{"formula": "bcc caesium", "xc": "r2SCAN+rVV10", "E_f [eV atom⁻¹]": 0.00}